G₀W₀@r²SCAN predicts that V₂SiAs (P6̄m2, #187) (start: r²SCAN) has a lifetime of electrons at 2 eV by G0W0 of 3.4 fs, an inelastic mean free path of electrons at 2 eV by G0W0 of 1.2 nm, a lifetime of holes at 2 eV by G0W0 of 4.1 fs, an inelastic mean free path of holes at 2 eV by G0W0 of 2.1 nm and an inelastic mean free path of electrons at 5 eV by G0W0 of 0.7 nm.
G₀W₀@r²SCAN predicts that CuAg₂Zn₃ (P6̄2m, #189) has a lifetime of electrons at 2 eV by G0W0 of 16.3 fs, an inelastic mean free path of electrons at 2 eV by G0W0 of 14.6 nm, an inelastic mean free path of electrons at 5 eV by G0W0 of 3.1 nm, a lifetime of holes at 2 eV by G0W0 of 16.7 fs and an inelastic mean free path of holes at 2 eV by G0W0 of 12.9 nm.
G₀W₀@r²SCAN predicts that Au₃Sn₄ (R3̄m, #166) (start: r²SCAN) has a lifetime of electrons at 2 eV by G0W0 of 13.6 fs, an inelastic mean free path of electrons at 2 eV by G0W0 of 14.5 nm, a lifetime of holes at 2 eV by G0W0 of 10.0 fs, an inelastic mean free path of holes at 2 eV by G0W0 of 8.0 nm and an inelastic mean free path of electrons at 5 eV by G0W0 of 1.9 nm.
G₀W₀@r²SCAN predicts that WOs (Pmma, #51) has a lifetime of electrons at 2 eV by G0W0 of 8.5 fs, an inelastic mean free path of electrons at 2 eV by G0W0 of 5.6 nm, an inelastic mean free path of electrons at 5 eV by G0W0 of 1.2 nm, a lifetime of holes at 2 eV by G0W0 of 5.0 fs and an inelastic mean free path of holes at 2 eV by G0W0 of 2.1 nm.
G₀W₀@r²SCAN gives Mg₂NTe (P6₃/mmc, #194) a lifetime of electrons at 2 eV by G0W0 of 7.3 fs, an inelastic mean free path of electrons at 2 eV by G0W0 of 5.4 nm, an inelastic mean free path of electrons at 5 eV by G0W0 of 3.3 nm, a lifetime of holes at 2 eV by G0W0 of 18.6 fs and an inelastic mean free path of holes at 2 eV by G0W0 of 7.5 nm.
G₀W₀@r²SCAN gives TiCu2 (P6/mmm) a lifetime of electrons at 2 eV by G0W0 of 4.5 fs, an inelastic mean free path of electrons at 2 eV by G0W0 of 1.4 nm, an inelastic mean free path of electrons at 5 eV by G0W0 of 0.7 nm, a lifetime of holes at 2 eV by G0W0 of 13.2 fs and an inelastic mean free path of holes at 2 eV by G0W0 of 2.8 nm.
G₀W₀@r²SCAN predicts that Fe₂Pd (Immm, #71) (start: r²SCAN) has a lifetime of electrons at 2 eV by G0W0 of 2.4 fs, an inelastic mean free path of electrons at 2 eV by G0W0 of 0.7 nm, a lifetime of holes at 2 eV by G0W0 of 6.1 fs, an inelastic mean free path of holes at 2 eV by G0W0 of 1.5 nm, an inelastic mean free path of electrons at 5 eV by G0W0 of 1.1 nm and a ratio of majority to minority electrons' paths at 2 eV by G0W0 of 32.1.
G₀W₀@r²SCAN gives silicon diphosphide (Pnnm, #58) a lifetime of electrons at 2 eV by G0W0 of 12.7 fs, an inelastic mean free path of electrons at 2 eV by G0W0 of 9.6 nm, an inelastic mean free path of electrons at 5 eV by G0W0 of 2.9 nm, a lifetime of holes at 2 eV by G0W0 of 8.6 fs and an inelastic mean free path of holes at 2 eV by G0W0 of 5.1 nm.
G₀W₀@r²SCAN predicts that Pd₅SbTe₄ (R3̄m, #166) (start: r²SCAN) has a lifetime of electrons at 2 eV by G0W0 of 4.9 fs, an inelastic mean free path of electrons at 2 eV by G0W0 of 2.4 nm, a lifetime of holes at 2 eV by G0W0 of 6.7 fs, an inelastic mean free path of holes at 2 eV by G0W0 of 1.9 nm and an inelastic mean free path of electrons at 5 eV by G0W0 of 1.8 nm.
G₀W₀@r²SCAN predicts that TlIn4 (I4/m) (start: r²SCAN) has a lifetime of electrons at 2 eV by G0W0 of 10.8 fs, an inelastic mean free path of electrons at 2 eV by G0W0 of 15.4 nm, a lifetime of holes at 2 eV by G0W0 of 9.4 fs, an inelastic mean free path of holes at 2 eV by G0W0 of 9.3 nm and an inelastic mean free path of electrons at 5 eV by G0W0 of 3.4 nm.
G₀W₀@r²SCAN predicts that HgTe3 (Im-3m) has a lifetime of electrons at 2 eV by G0W0 of 6.9 fs, an inelastic mean free path of electrons at 2 eV by G0W0 of 8.5 nm, an inelastic mean free path of electrons at 5 eV by G0W0 of 3.3 nm, a lifetime of holes at 2 eV by G0W0 of 6.9 fs and an inelastic mean free path of holes at 2 eV by G0W0 of 6.9 nm.
G₀W₀@r²SCAN predicts that CoGaSn (F4̄3m, #216) has a lifetime of electrons at 2 eV by G0W0 of 6.8 fs, an inelastic mean free path of electrons at 2 eV by G0W0 of 5.6 nm, an inelastic mean free path of electrons at 5 eV by G0W0 of 3.1 nm, a lifetime of holes at 2 eV by G0W0 of 2.1 fs and an inelastic mean free path of holes at 2 eV by G0W0 of 0.8 nm.
G₀W₀@r²SCAN gives LiAu₂Ge (Fm3̄m, #225) a lifetime of electrons at 2 eV by G0W0 of 16.3 fs, an inelastic mean free path of electrons at 2 eV by G0W0 of 14.3 nm, an inelastic mean free path of electrons at 5 eV by G0W0 of 2.6 nm, a lifetime of holes at 2 eV by G0W0 of 13.4 fs and an inelastic mean free path of holes at 2 eV by G0W0 of 9.2 nm.
G₀W₀@r²SCAN predicts that Li₁₂Mg₃Si₄ (I4̄3d, #220) (start: r²SCAN) has a lifetime of electrons at 2 eV by G0W0 of 7.1 fs, an inelastic mean free path of electrons at 2 eV by G0W0 of 2.4 nm, a lifetime of holes at 2 eV by G0W0 of 10.0 fs, an inelastic mean free path of holes at 2 eV by G0W0 of 2.4 nm and an inelastic mean free path of electrons at 5 eV by G0W0 of 0.7 nm.
G₀W₀@r²SCAN gives Cu2Ag2Sn (P4/m) a lifetime of electrons at 2 eV by G0W0 of 14.6 fs, an inelastic mean free path of electrons at 2 eV by G0W0 of 14.6 nm, an inelastic mean free path of electrons at 5 eV by G0W0 of 3.3 nm, a lifetime of holes at 2 eV by G0W0 of 22.6 fs and an inelastic mean free path of holes at 2 eV by G0W0 of 7.8 nm.
G₀W₀@r²SCAN gives Li₃Pt₂In₃ (P4̄m2, #115) a lifetime of electrons at 2 eV by G0W0 of 9.6 fs, an inelastic mean free path of electrons at 2 eV by G0W0 of 8.3 nm, an inelastic mean free path of electrons at 5 eV by G0W0 of 2.0 nm, a lifetime of holes at 2 eV by G0W0 of 7.5 fs and an inelastic mean free path of holes at 2 eV by G0W0 of 4.5 nm.
G₀W₀@r²SCAN gives Y₃N₂Cl (P6₃/mmc, #194) (start: r²SCAN) a lifetime of electrons at 2 eV by G0W0 of 3.0 fs, an inelastic mean free path of electrons at 2 eV by G0W0 of 1.3 nm and an inelastic mean free path of electrons at 5 eV by G0W0 of 0.4 nm.
G₀W₀@r²SCAN gives Ti₅Sb₃ (P6₃/mcm, #193) (start: r²SCAN) a lifetime of electrons at 2 eV by G0W0 of 3.1 fs, an inelastic mean free path of electrons at 2 eV by G0W0 of 0.5 nm, a lifetime of holes at 2 eV by G0W0 of 4.8 fs, an inelastic mean free path of holes at 2 eV by G0W0 of 1.0 nm and an inelastic mean free path of electrons at 5 eV by G0W0 of 0.4 nm.
G₀W₀@r²SCAN predicts that CuSi₂ (Fm3̄m, #225) has a lifetime of electrons at 2 eV by G0W0 of 11.5 fs, an inelastic mean free path of electrons at 2 eV by G0W0 of 15.6 nm, an inelastic mean free path of electrons at 5 eV by G0W0 of 3.5 nm, a lifetime of holes at 2 eV by G0W0 of 13.6 fs and an inelastic mean free path of holes at 2 eV by G0W0 of 12.6 nm.
G₀W₀@r²SCAN gives Cu4Zn5Al (P4/m) (start: r²SCAN) a lifetime of electrons at 2 eV by G0W0 of 25.4 fs, an inelastic mean free path of electrons at 2 eV by G0W0 of 27.0 nm, a lifetime of holes at 2 eV by G0W0 of 18.6 fs, an inelastic mean free path of holes at 2 eV by G0W0 of 15.6 nm and an inelastic mean free path of electrons at 5 eV by G0W0 of 5.2 nm.
G₀W₀@r²SCAN predicts that Ti₃Rh₂SnO (Fd3̄m, #227) (start: r²SCAN) has a lifetime of electrons at 2 eV by G0W0 of 4.0 fs, an inelastic mean free path of electrons at 2 eV by G0W0 of 0.5 nm, a lifetime of holes at 2 eV by G0W0 of 7.5 fs, an inelastic mean free path of holes at 2 eV by G0W0 of 1.3 nm and an inelastic mean free path of electrons at 5 eV by G0W0 of 0.4 nm.
G₀W₀@r²SCAN predicts that Pd3Se4 (C2/m) (start: r²SCAN) has a lifetime of electrons at 2 eV by G0W0 of 2.6 fs, an inelastic mean free path of electrons at 2 eV by G0W0 of 0.8 nm, a lifetime of holes at 2 eV by G0W0 of 5.3 fs, an inelastic mean free path of holes at 2 eV by G0W0 of 1.5 nm and an inelastic mean free path of electrons at 5 eV by G0W0 of 2.4 nm.
G₀W₀@r²SCAN gives LiCu₁₂Al₁₆ (I4̄3m, #217) (start: r²SCAN) a lifetime of electrons at 2 eV by G0W0 of 13.3 fs, an inelastic mean free path of electrons at 2 eV by G0W0 of 7.1 nm, a lifetime of holes at 2 eV by G0W0 of 13.1 fs, an inelastic mean free path of holes at 2 eV by G0W0 of 6.2 nm and an inelastic mean free path of electrons at 5 eV by G0W0 of 1.8 nm.
G₀W₀@r²SCAN predicts that Zr₂Se₃ (R3̄c, #167) (start: r²SCAN) has a lifetime of electrons at 2 eV by G0W0 of 2.2 fs, an inelastic mean free path of electrons at 2 eV by G0W0 of 0.4 nm, a lifetime of holes at 2 eV by G0W0 of 11.4 fs, an inelastic mean free path of holes at 2 eV by G0W0 of 2.4 nm and an inelastic mean free path of electrons at 5 eV by G0W0 of 0.7 nm.
G₀W₀@r²SCAN predicts that TiTaC2 (P4/mmm) has a lifetime of electrons at 2 eV by G0W0 of 7.7 fs, an inelastic mean free path of electrons at 2 eV by G0W0 of 3.4 nm, an inelastic mean free path of electrons at 5 eV by G0W0 of 1.3 nm, a lifetime of holes at 2 eV by G0W0 of 14.1 fs and an inelastic mean free path of holes at 2 eV by G0W0 of 10.9 nm.
G₀W₀@r²SCAN predicts that Hf₂Te₃ (R3̄, #148) has a lifetime of electrons at 2 eV by G0W0 of 3.1 fs, an inelastic mean free path of electrons at 2 eV by G0W0 of 0.6 nm, an inelastic mean free path of electrons at 5 eV by G0W0 of 0.7 nm, a lifetime of holes at 2 eV by G0W0 of 9.9 fs and an inelastic mean free path of holes at 2 eV by G0W0 of 4.3 nm.
G₀W₀@r²SCAN predicts that GaSn3Sb4 (Pm-3m) (start: r²SCAN) has a lifetime of electrons at 2 eV by G0W0 of 11.9 fs, an inelastic mean free path of electrons at 2 eV by G0W0 of 13.1 nm, a lifetime of holes at 2 eV by G0W0 of 4.8 fs, an inelastic mean free path of holes at 2 eV by G0W0 of 5.5 nm and an inelastic mean free path of electrons at 5 eV by G0W0 of 3.7 nm.
G₀W₀@r²SCAN gives Pd₅Si₃ (Pbam, #55) (start: r²SCAN) a lifetime of electrons at 2 eV by G0W0 of 8.6 fs, an inelastic mean free path of electrons at 2 eV by G0W0 of 4.6 nm, a lifetime of holes at 2 eV by G0W0 of 9.0 fs, an inelastic mean free path of holes at 2 eV by G0W0 of 2.0 nm and an inelastic mean free path of electrons at 5 eV by G0W0 of 1.6 nm.
G₀W₀@r²SCAN predicts that BiPd₃Te₂ (P6₃/mmc, #194) (start: r²SCAN) has a lifetime of electrons at 2 eV by G0W0 of 7.1 fs, an inelastic mean free path of electrons at 2 eV by G0W0 of 4.4 nm, a lifetime of holes at 2 eV by G0W0 of 6.9 fs, an inelastic mean free path of holes at 2 eV by G0W0 of 2.1 nm and an inelastic mean free path of electrons at 5 eV by G0W0 of 2.0 nm.
G₀W₀@r²SCAN predicts that TaNbC₂ (P4/mmm, #123) has a lifetime of electrons at 2 eV by G0W0 of 9.1 fs, an inelastic mean free path of electrons at 2 eV by G0W0 of 5.4 nm, an inelastic mean free path of electrons at 5 eV by G0W0 of 2.2 nm, a lifetime of holes at 2 eV by G0W0 of 13.3 fs and an inelastic mean free path of holes at 2 eV by G0W0 of 8.8 nm.
G₀W₀@r²SCAN gives half-Heusler VCoSb a lifetime of electrons at 2 eV by G0W0 of 1.9 fs, an inelastic mean free path of electrons at 2 eV by G0W0 of 0.7 nm, an inelastic mean free path of electrons at 5 eV by G0W0 of 1.2 nm, a lifetime of holes at 2 eV by G0W0 of 4.4 fs and an inelastic mean free path of holes at 2 eV by G0W0 of 0.8 nm.
G₀W₀@r²SCAN predicts that VW₃ (Fm3̄m, #225) has a lifetime of electrons at 2 eV by G0W0 of 16.4 fs, an inelastic mean free path of electrons at 2 eV by G0W0 of 9.0 nm, an inelastic mean free path of electrons at 5 eV by G0W0 of 1.1 nm, a lifetime of holes at 2 eV by G0W0 of 10.2 fs and an inelastic mean free path of holes at 2 eV by G0W0 of 4.1 nm.